Simulation summary

LDA (VWN) run on Rh6IrPt in P4/mmm, No. 123, 1:1 superlattice finished: density of states within about 0.4 eV of the Fermi energy = 1.379 states/eV per atom
BEEF-vdW run on Mn2Ga2Se5, sheet, two monolayers in the same orientation, selenium above gallium finished: density of states within about 0.2 eV of the Fermi energy = 0.204 states/eV per atom, maximum atom-resolved spin moment = 4.292 μB
r²SCAN+D3(BJ) run on ZrTiSe2S2 in Cm, 1 + 1 superlattice finished: average nearest-neighbor distance around Se (CN = 3) = 2.627 angstrom, average nearest-neighbor distance around S (CN = 3) = 2.486 angstrom
DD-r²SCANH run on Rb2MnBr2Cl2 in Cmm2, No. 35, 2:2 superlattice (remark: not the ground state) finished: maximum atom-resolved spin moment = 4.643 μB
MS2 run on ScAlO3 in Pm-3m, No. 221 finished: electron effective mass m* = 0.62 mₑ
r²SCAN run on W2Pt2AlCu in P4mm, No. 99, 1:1 superlattice finished: density of states within about 0.4 eV of the Fermi energy = 0.543 states/eV per atom
GGA-PBEsol run on ordered Co3Al0.5Ga0.5 in P4/nmm, No. 129, 2:2 superlattice finished: density = 8.432 g/cc, mean nearest-neighbor separation = 2.474 angstrom, lattice parameter a = 3.625 angstrom, average nearest-neighbor distance around Ga (CN = 12) = 2.508 angstrom, average nearest-neighbor distance around Al (CN = 12) = 2.502 angstrom
HSE run on CuScS2 in I-42d, No. 122 finished: strong optical absorption onset E_onset at 10 μm⁻¹ = 3.178 eV, R(589 nm) = 20.18 %, refractive index at 589 nm = 2.631, extinction coefficient k at 589 nm = 0.000, refractive index at 193 nm = 2.223, extinction coefficient k at 193 nm = 1.278
GGA-PBEsol run on SrPt2Sb2 in P4/nmm, No. 129 finished: volume = 22.9 Å³/atom
r²SCAN run on MnFeCo2Ge2 in P21/c, 2 + 2 superlattice finished: magnetic moment = 1.21 μB/atom
HSE run on ordered GeSe0.25S0.25Te0.5 in Pm, No. 6, 1:1 superlattice (remark: doubtful: the cells may differ in a second way, such as a distortion that only some of them made, so their differences needn't come from the stated change) finished: calculated Eg = 0.36 eV
GGA-PBEsol run on ordered Ba0.5Ca0.5HgGe in P-3m1, No. 164, 1:1 superlattice finished: volume = 26.0 Å³/atom